{"compound": "NiHg4", "space_group": "Im-3m", "method": "r²SCAN + spin-orbit coupling", "remark": "The undoped crystal's own electrons and holes change the coefficient by 10 μV/K or more up to 10²¹ per cm³ at 300 K, up to 10²¹ at 600 K and up to 10²¹ at 900 K, and the second set's often at heavier doping and lower temperature too. Those values hang on the overlap, and on giving electrons and holes the same relaxation time", "undoped Seebeck coefficient at room temperature [μV K⁻¹]": 2, "undoped Seebeck coefficient at 600 K [μV K⁻¹]": 4, "undoped Seebeck coefficient at 900 K [μV K⁻¹]": 5}